First-principles data

TlLuMnSe3 (Cmcm, orthorhombic) was studied in r²SCAN+rVV10 shifted to the HSE06 gap, where its calculated absorption onset relative to the band gap equals 0.22 eV, its direct absorption onset at α = 10 μm⁻¹ equals 3.00 eV, its direct absorption coefficient at 589 nm equals 0.00 per μm and its ideal solar conversion efficiency of a 0.5 micron thick PV cell without phonon-assisted absorption equals 9.0 %. Within r2SCAN meta-GGA, CaPd2As (Pnma) is found to have a Fermi-level DOS projected onto Ca 3d orbitals (per eV per Ca atom) of 0.19, a Fermi-level DOS projected onto Pd 4d orbitals (per eV per Pd atom) of 0.31, a Fermi-level DOS projected onto As 4s orbitals (per eV per As atom) of 0.035 and a Fermi-level DOS projected onto As 4p orbitals (per eV per As atom) of 0.54. Within r²SCAN+rVV10, Tl3Ce3TiS8 (R-3m, rhombohedral) is found to have a formation energy of -1.6 eV atom⁻¹. Within HSE06 hybrid DFT, Na2UBr6 (P-3m1, trigonal) is found to have a calculated band-gap energy of 2.9 eV. CuZn2WO6 (P2_1/c, monoclinic) was studied in r²SCAN+U, where its Zn quadrupolar coupling constant C_Q (absolute value) equals 11.9 MHz, its highest pure quadrupole resonance frequency of zinc equals 3.30 MHz, its V_zz at the W nucleus equals 16.7 ×10²¹ V/m² and its η_Q(W) equals 0.27. Within r²SCAN+rVV10, FrNbSe3 (P6_3mc, hexagonal) is found to have a number of electrons in occupied 4d states per Nb atom of 3.9, a number of electrons in occupied 4p states per Se atom of 4.5 and a barycentre of the filled part of the Se 4p band referenced to the valence band edge E_v of -2.40 eV. Mg2Pd6Te (P-62m, hexagonal) was studied in r2SCAN meta-GGA, where its avg. Bader charge (Mg) equals 1.59 e, its avg. Bader charge (Pd) equals -0.58 e and its avg. Bader charge (Te) equals 0.30 e. Within r²SCAN+rVV10, SrRhBi (Pnma) is found to have an avg. Bader charge (Sr) of 1.33 e, an avg. Bader charge (Rh) of -0.95 e and an avg. Bader charge (Bi) of -0.37 e. Within r²SCAN+rVV10, Fr2PbCl6 (Fm-3m) is found to have a ΔE(VB1–VB2) of 0.00 eV. Within r2SCAN meta-GGA, ZrTi2Au6 (C2/m, monoclinic) is found to have a Ti quadrupolar coupling constant C_Q (absolute value) of 9.27 MHz and a highest pure quadrupole resonance frequency of titanium of 1.77 MHz. Within r2SCAN meta-GGA, BaPd2Ga2Al (Cmcm) is found to have a 11 component of the elastic stiffness tensor in Voigt notation of 122 GPa, a 12 component of the elastic stiffness tensor in Voigt notation of 70.9 GPa, a 13 component of the elastic stiffness tensor in Voigt notation of 51.1 GPa, a 22 component of the elastic stiffness tensor in Voigt notation of 137 GPa, a 23 component of the elastic stiffness tensor in Voigt notation of 62.8 GPa and a 33 component of the elastic stiffness tensor in Voigt notation of 164 GPa. Within r²SCAN+rVV10, C14H11N3O5 (P-1) is found to have an average volume per atom of 10 Å³/atom.